Simulation summary

crystal & space group & theory & result \\
\hline
indium(II) selenide & Pnnm & r2SCAN+rVV10 & mean atomic volume 26 Å3/atom \\
Y2B4C(001) & Pbam & the study of adsorption in HSE06 (starting from r2SCAN's structures) & E_ads(O) from HSE06 -3.073 eV \\